We ran r2SCAN on Nb5Mo4Ir (P4/mmm) and found that its absorption cross section per unit volume of a small sphere in water from 400 to 700 nm is 11 μm²/μm³ and its absorption cross section per unit volume of a small sphere in water from 700 to 1350 nm is 3.1 μm²/μm³.

When ordered BaPd3In0.5Al0.5 (C2/m) is calculated with r2SCAN, the intensity reflection coefficient at 450 nm is 54 %, the intensity reflection coefficient at 550 nm is 53 %, the intensity reflection coefficient at 633 nm is 51 % and the intensity reflection coefficient at 650 nm is 50 %.

When Hg3Te2Cl2 (I213) is calculated with r²SCAN+rVV10, the valence-band separation E_v1 − E_v2 is 0.01 eV.

We ran r2SCAN on Nb14RuIr (Cmmm) and found that its average volume per atom is 17.4 Å³ per atom.

We ran r2SCAN on MgZr6Al (P4/mmm) (remark: metallic, and in good metals electrons carry most of the heat) and found that its K/G is 1.79, its speed of sound (longitudinal) is 5.27 km s⁻¹, its transverse speed of sound is 2.99 km s⁻¹, its mean sound velocity v_m is 3.32 km s⁻¹, its Debye temperature is 354 K and its minimum phonon thermal conductivity is 0.80 W/m-K.

We ran r2SCAN on Y4Pd15Sn (P4/mmm) and found that its unscreened free-electron (Drude) plasma energy is 3.43 eV, its minimum principal-axis bare plasma energy ħω_p,min is 2.69 eV, its position of the lowest plasmon resonance is 9.47 eV, its solar energy absorption of an opaque layer is 48 %, its visible light transmittance of a 10 nm film is 21 % and its width of the hyperbolic frequency range is 0.00 eV.

When KTlIn2Cl8 (I-4) is calculated with r²SCAN+rVV10 shifted to the HSE06 gap, the threshold energy for direct absorption of 1 per micrometer is 4.71 eV, the theoretical optical absorption onset relative to E_g is 0.09 eV, the threshold energy for direct absorption of 10 per micrometer is 4.73 eV, the direct optical absorption coefficient α at λ = 589 nm is 0.00 per μm and the ideal PCE at 0.5 μm absorber thickness (direct transitions only) is 0.0 %.

When Lu2FeS4 (Fd-3m) is calculated with r2SCAN, the conduction-band effective mass is 1.30 mₑ.

When ordered CsIn0.5Ga0.5S2 (Fddd) is calculated with r²SCAN+rVV10, the number of electrons in occupied 5p states per Cs atom is 6.0, the cesium 5p band centre (filled states only, valence band top at zero) is -7.61 eV, the number of electrons in occupied 5s states per In atom is 0.9, the indium 5s band centre (filled states only, valence band top at zero) is -5.74 eV, the number of electrons in occupied 5p states per In atom is 1.6 and the number of electrons in occupied 4s states per Ga atom is 0.9.

When CoTh4Se2S (P2/m) is calculated with r²SCAN+rVV10, the average volume per atom is 25.1 Å³ per atom.

We ran HSE06 on Rb2PdS2 (Immm) and found that its theoretical direct band gap is 2.84 eV and its theoretical E_gap with SO coupling is 2.28 eV.

We ran r²SCAN+rVV10 on C10H18FN7STe (P-1) and found that its mean Bader basin volume V_Bader of C is 9.2 Å³, its mean Bader basin volume V_Bader of H is 6.2 Å³, its mean Bader basin volume V_Bader of N is 16.0 Å³, its mean Bader basin volume V_Bader of Te is 29.6 Å³, its mean Bader basin volume V_Bader of S is 13.7 Å³ and its mean Bader basin volume V_Bader of F is 17.2 Å³.

We ran r2SCAN on LaIr3Sn2 (P6/mmm) and found that its absorption cross section per unit volume of a small sphere in water from 400 to 700 nm is 19 μm²/μm³ and its absorption cross section per unit volume of a small sphere in water from 700 to 1350 nm is 3.3 μm²/μm³.

When NiRhPdSn (I-4m2) is calculated with r2SCAN, the average volume per atom is 14.8 Å³ per atom.

When C12H23NO6 (P1) is calculated with r²SCAN+rVV10, the first-order pressure coefficient of the electronic gap is -55.6 meV/GPa, the theoretical volumetric deformation potential of the energy gap is 0.68 eV, the theoretical hydrostatic deformation potential of the lowest direct gap (dE/d ln V) is 0.46 eV and the incompressibility K is 12.2 GPa.

When Rh3PdSn2 (Pmc21) is calculated with r2SCAN, the imaginary dielectric function ε_2 (interband only) at 3 eV is 11 and the imaginary dielectric function ε_2 (interband only) at 5 eV is 8.0.